Calculated properties

Formula; Symmetry; System; Theory; Theoretical VBM–CBM gap [eV]
CoNi2Si6; P-3m1; (10-10) surface, 9.9 Å film; r2SCAN meta-GGA; 0.00